Computed values

compound, case, functional, remark, "E(+1/0) − EV, with EV of amorphous SiO2 [eV]", E_CBM(a-SiO2) − ε(+1/0) [eV], Fermi level above the 4H-SiC VBM at which charge states 0 and -2 have equal formation energy [eV], "0/-2 charge-transition level with respect to the 4H-SiC CBM, positive below it [eV]", "E(0/-2) − EV, with EV of amorphous SiO2 [eV]", E_CBM(a-SiO2) − ε(0/-2) [eV]
C vacancy near the interface of a SiO2 layer on 4H-SiC(11-20), "4H-SiC region, 5.3 Å from interface no. 1, 4 Si in the site's first coordination shell", HSE06, one site in one model; this method missed its lab check, 3.98, 3.49, 2.80, 0.34, 5.19, 2.29